DFT results

HfGe2(010) on a WO3(001) substrate
functional: r²SCAN+rVV10
shortest distance across: 2.02 Å
interface dipole: -2.07 eV

Fm-3m Au(111) on I4/mmm Sr2ZnN2(110)
functional: r²SCAN+rVV10
shortest distance across: 2.31 Å
interface dipole: 2.62 eV

Rh(110) on an YPO4(100) substrate
functional: r²SCAN+rVV10
shortest distance across: 2.08 Å
interface dipole: -0.0175 eV

Ni3B(011) on a Cu2HgGeS4(110) substrate
functional: r²SCAN+rVV10
shortest distance across: 2.04 Å
interface dipole: -0.626 eV

Pt(111) on a Ca2Ge(001) substrate
functional: r²SCAN+rVV10
shortest distance across: 2.44 Å
interface dipole: 3.10 eV

NdGa2(0001) on a BaMg2Sb2(0001) substrate
functional: r²SCAN+rVV10
shortest distance across: 3.06 Å
interface dipole: 0.300 eV

Pm-3m PdCu3(110) on R-3m RbYS2(10-14)
functional: r²SCAN+rVV10
shortest distance across: 2.22 Å
interface dipole: 1.60 eV

Ti2AlC(0001) on a cubic CdS(111)A substrate
functional: r²SCAN+rVV10
shortest distance across: 2.45 Å
interface dipole: 1.15 eV

FeAl6(001) on an InGaN2(010) [wurtzite (10-10)] substrate
functional: r²SCAN+rVV10
shortest distance across: 1.79 Å
interface dipole: -0.0715 eV

WN(0001) on a GdGaO3(100) substrate
functional: r²SCAN+rVV10
shortest distance across: 1.99 Å
interface dipole: 1.41 eV

Ag(111) on a trigonal Si3N4(10-10) substrate
functional: r²SCAN+rVV10
shortest distance across: 2.22 Å
interface dipole: -0.485 eV

ScTe(10-10) on a TlSe(100) substrate
functional: r²SCAN+rVV10
shortest distance across: 2.49 Å
interface dipole: -1.66 eV

PbF2(110) on a trigonal SiO2(10-11) substrate, coincidence cell 2
functional: r²SCAN+rVV10
shortest distance across: 1.59 Å

CrSi2(10-10) on an InSb(100) substrate
functional: r²SCAN+rVV10
shortest distance across: 2.57 Å

Nb(111) on a Sc2O2S(0001) substrate
functional: r²SCAN+rVV10
shortest distance across: 2.03 Å
interface dipole: 0.535 eV

Cmcm NiB(010) on Cm AlGa3N4(010) [wurtzite (11-20)]
functional: r²SCAN+rVV10
shortest distance across: 1.99 Å
interface dipole: 0.436 eV

Au(110) on a BaSiF6(11-20) substrate
functional: r²SCAN+rVV10
shortest distance across: 2.80 Å
interface dipole: 0.227 eV

P6/mmm MgB2(10-10) on P42/nmc ZrO2(101)
functional: r²SCAN+rVV10
shortest distance across: 1.47 Å
interface dipole: 1.04 eV

cubic C(110) on a RbAgO(110) substrate
functional: r²SCAN+rVV10
shortest distance across: 3.16 Å

Sn(101) on a TaN(11-20) [P-62m] substrate
functional: r²SCAN+rVV10
shortest distance across: 2.18 Å

I4/mmm WSi2(001) on F-43m GaP(110)
functional: r²SCAN+rVV10
shortest distance across: 2.28 Å
interface dipole: -0.225 eV

P-3m1 SnSe2(0001) on Fd-3m Ge(111)
functional: r²SCAN+rVV10
shortest distance across: 2.38 Å

TiRu(110) on a HfPdSn(110) substrate
functional: r²SCAN+rVV10
shortest distance across: 2.66 Å
interface dipole: 0.101 eV

I4/mmm MoSi2(101) on P63/mmc YSF(10-10), fit 2
functional: r²SCAN+rVV10
shortest distance across: 2.13 Å
interface dipole: 0.546 eV